Computed values

- amorphous Si3N4 with 4.3 NH2 and 4.3 NH per nm², carrying the product of Mo(PhEt)2 → Mo(PhEt)* + PhEt, H2 adsorbed, 1.16 nm² cell: r2SCAN+rVV10 (remark: one patch of a glass that a learned potential made; the precursor's own reaction is doubtful; the slab has a lower form) change in the cell's dipole moment on adsorption (positive if its positive end points outward) 0.00 e Å, zero-point correction to the adsorption energy 0.07 eV, harmonic entropy of adsorption (250 °C, 1 bar) -82 J/(mol K)
- amorphous SiO2 with 4.1 OH per nm², carrying the product of O-H* + MoCp2H2 → O-MoH(C5H5)2* + H2, H2 adsorbed, 1.45 nm² cell: r2SCAN+rVV10 (remark: one patch of a glass that a learned potential made; the precursor's own reaction is doubtful; the slab has a lower form) change in the cell's dipole moment on adsorption (positive if its positive end points outward) -0.05 e Å, zero-point correction to the adsorption energy 0.06 eV, harmonic entropy of adsorption (250 °C, 1 bar) -79 J/(mol K)
- bare ruthenium(0001), butylphosphonic acid adsorbed, 1.01 nm² cell: r2SCAN+rVV10 change in the cell's dipole moment on adsorption (positive if its positive end points outward) 0.65 e Å, change in work function on adsorption -1.16 eV, zero-point correction to the adsorption energy -0.04 eV, harmonic entropy of adsorption (250 °C, 1 bar) -208 J/(mol K)
- (111)-oriented TiN terminated by a full monolayer of NH instead of the next plane of nitrogen, bis(ethylcyclopentadienyl)ruthenium adsorbed, 0.93 nm² cell: r2SCAN+rVV10 change in the cell's dipole moment on adsorption (positive if its positive end points outward) -0.03 e Å, change in work function on adsorption 0.06 eV, zero-point correction to the adsorption energy 0.01 eV, harmonic entropy of adsorption (250 °C, 1 bar) -183 J/(mol K)
- bare molybdenum(110), H2O adsorbed on a full inhibitor layer of ethanol (bound by EtOH → C2H5O* + ½ H2; 5.9 per nm²), 1.54 nm² cell: r2SCAN+rVV10 (remark: includes a rearrangement of the surface; the reference surface relaxed to a lower form) change in the cell's dipole moment on adsorption (positive if its positive end points outward) 0.11 e Å, change in work function on adsorption -0.13 eV, zero-point correction to the adsorption energy 0.04 eV, harmonic entropy of adsorption (250 °C, 1 bar) -160 J/(mol K)
- amorphous Al2O3 with 7.2×10¹⁴ OH/cm², H2 adsorbed on a full inhibitor layer of trichloro(propyl)silane (bound by Si(nPr)Cl3 + H* → SiC3H7Cl2* + HCl; 2.7 per nm²), 1.11 nm² cell: r2SCAN+rVV10 (remark: one patch of a glass that a learned potential made; the slab has a lower form) change in the cell's dipole moment on adsorption (positive if its positive end points outward) 0.01 e Å, zero-point correction to the adsorption energy 0.05 eV, harmonic entropy of adsorption (250 °C, 1 bar) -71 J/(mol K)
- disordered RuO2/Ru(0001) with 3.8 OH nm⁻², a stand-in for ruthenium's native oxide, tricarbonyl(trimethylenemethane)ruthenium adsorbed, 1.57 nm² cell: r2SCAN+rVV10 (remark: includes a change of the surface's moments; one patch of a glass that a learned potential made; the adsorbed molecule has a nearly broken bond) change in the cell's dipole moment on adsorption (positive if its positive end points outward) 0.10 e Å, change in work function on adsorption -0.12 eV, zero-point correction to the adsorption energy 0.04 eV, harmonic entropy of adsorption (250 °C, 1 bar) -223 J/(mol K)
- Si(100)-(2×1), with one H on each dimer atom, methoxo(methyl)bis(methylcyclopentadienyl)hafnium adsorbed, 1.18 nm² cell: r2SCAN+rVV10 change in the cell's dipole moment on adsorption (positive if its positive end points outward) 0.31 e Å, zero-point correction to the adsorption energy 0.01 eV, harmonic entropy of adsorption (250 °C, 1 bar) -208 J/(mol K)
- amorphous HfO2 with 6.7×10¹⁴ OH/cm², benzaldehyde adsorbed, 1.19 nm² cell: r2SCAN+rVV10 (remark: one patch of a glass that a learned potential made) change in the cell's dipole moment on adsorption (positive if its positive end points outward) 0.31 e Å, zero-point correction to the adsorption energy 0.06 eV, harmonic entropy of adsorption (250 °C, 1 bar) -189 J/(mol K)
- H-capped germanium (100)-(2×1) surface, one H on each atom of the dimers, SiH2Cl2 adsorbed, 1.28 nm² cell: r2SCAN+rVV10 change in the cell's dipole moment on adsorption (positive if its positive end points outward) 0.21 e Å, zero-point correction to the adsorption energy 0.01 eV, harmonic entropy of adsorption (250 °C, 1 bar) -144 J/(mol K)
- bare W(110), ethanethiol adsorbed, 1.13 nm² cell: r2SCAN+rVV10 change in the cell's dipole moment on adsorption (positive if its positive end points outward) 0.62 e Å, change in work function on adsorption -1.00 eV, zero-point correction to the adsorption energy 0.04 eV, harmonic entropy of adsorption (250 °C, 1 bar) -177 J/(mol K)
- bare copper(111), Hf(NO3)4 adsorbed, 0.88 nm² cell: r2SCAN+rVV10 (remark: the adsorbed molecule has a nearly broken bond) change in the cell's dipole moment on adsorption (positive if its positive end points outward) -0.31 e Å, change in work function on adsorption 0.67 eV, zero-point correction to the adsorption energy -0.10 eV, harmonic entropy of adsorption (250 °C, 1 bar) -201 J/(mol K)